First-principles data

Calculations on a Co_Al center in alpha-Al2O3 (overall spin moment 1 μB when the defect charge is +1, 0 μB when it is 0) with DFT (r2SCAN) yield a mass-weighted displacement ΔQ between the charge states (+1/0) of 0.76 amu^½ Å and a largest displacement of an atom between the charge states (+1/0) of 0.05 Å.

With r2SCAN+rVV10, we obtain for one H2O molecule in Na2Si2O5 with an amorphous structure (at one cell's bottleneck, in a ring of 4 Na, 2 Si and 6 O atoms, centred 0.4 Å from the nearest atom of the undisturbed glass, closest contact H to O 1.60 Å, at the transition state) (remark: a learned potential made the glass; bonds of the glass change; for the intact gas, which may also react with the glass; a lower path may be missing) a Bader charge of the molecule of -0.08 e, a longest bond length in the molecule of 0.989 Å, a largest displacement of an atom of the glass of 1.77 Å and a strain energy of the glass of 0.96 eV.